Calculated properties

compound & symmetry & method & lowest optical phonon at the zone centre (negative if imaginary) [cm⁻¹] \\
\hline
Cu2PbSeTe2 & Cmc2_1, no. 36 & PBEsol & 22.05 \\
Pb4MgS3Se2 & I4mm & r²SCAN & -60.01 \\